Simulation summary

[HSE] In5N2PAs2 (No. 44), neutral In vacancy defect (next to 3 N), 30-atom host supercell: DOS near EF (about ±0.4 eV) = 0.269 states/eV per atom
[r2SCAN+SOC] Ba4Ca5 (No. 139), substitutional La on the Ba site, sublattice concentration 1/12: DOS near EF (about ±0.4 eV) = 1.468 states/eV per atom
[GGA-PBEsol] Hf2ScPt2Ag3 (No. 38): DOS near EF (about ±0.4 eV) = 0.537 states/eV per atom, Hill-averaged shear modulus GH = 55.32 GPa, Young's modulus (Voigt–Reuss–Hill average) = 145.7 GPa, highest Γ-point phonon frequency of the simulation cell = 235.7 cm-1, excess enthalpy over a mechanical mixture of P-62m Sc3Pt2Ag3 and P-62m Hf3Pt2Ag3 = -3.726 meV atom⁻¹, Poisson's ratio (Voigt–Reuss–Hill average) = 0.317
[GGA-PBEsol] TaW5Mo (No. 42), substitutional vanadium on the W site (site 1 of 5), 5% V substitution: DOS near EF (about ±0.4 eV) = 0.463 states/eV per atom